DFT results

## I2O6Pd in Pbca
r2SCAN+rVV10 results
Vzz(I): -57.1 ×10²¹ V/m²
I-site field-gradient asymmetry parameter: 0.13
I quadrupolar coupling constant CQ (absolute value): 950 MHz
highest NQR transition frequency for I: 284 MHz